Calculated properties

Within r2SCAN0, TiCr<sub>2</sub>MnO<sub>8</sub> (Cm, monoclinic) is found to have a net magnetization of 0.6 μB/atom. The (110) surface of SrAg2GeS4 (Pmn21) (10.6 Å film) was studied in r2SCAN+rVV10, where its ionization potential equals 5.1 eV. Within optB88-vdW, a cadmium-on-tungsten substitution (Cd<sub>W</sub>) in triclinic CuWO<sub>4</sub> (1 out of 4) (remark: not the ground state) is found to have a total spin moment per cell of 0.010 μB and a maximum local spin moment of 0.004 μB. Within WC, Ir2RhGa6 (P-3m1) is found to have a DOS within ~0.4 eV of E<sub>F</sub> of 0.419 states/eV per atom.